SiI$_{3}$OC(CH$_{3}$)(CHC(CH$_{3}$)(O))* → SiI$_{2}$OC(CH$_{3}$)(CHC(CH$_{3}$)(O))* + I* on Ni/Si-terminated NiSi(111) by rev-vdW-DF2 (remark: the barrier may be too low, as DFT didn't follow the whole path) => stretched Si-I bond length in the TS geometry (bond breaking) 2.67 Å, magnitude of the TS imaginary frequency with the slab atoms held fixed 20 cm-1, total net Bader charge of the adsorbed species in the TS geometry -1.46 e, ZPE correction to E$_{a}$,fwd -0.02 eV
clean Ru(0001), tetrakis(ethylmethylamido)hafnium adsorbed on a full inhibitor layer of aniline (bound by aniline → C6H6N* + ½ H2; 1.9 per nm²), less one molecule per cell,, 1.57 nm² cell by transition-state theory on r²SCAN+rVV10 (remark: not checked against measurements; with estimated vibrations) => Arrhenius E$_{a}$ for molecular desorption at 250 °C 3.24 eV, log10 of the attempt frequency for molecular desorption in s⁻¹ at 250 °C 23.8, log10 of the molecular desorption rate constant in s⁻¹ at 150 °C -14.8, log10 of the molecular desorption rate constant in s⁻¹ at 250 °C -7.4, log10 of the molecular desorption rate constant in s⁻¹ at 350 °C -2.4